compound  space group  method  ⟨dNN⟩ (V site, 12-fold coordination) [Å]
VPd6Au2  C2/m, no. 12  DFT-PBEsol  2.737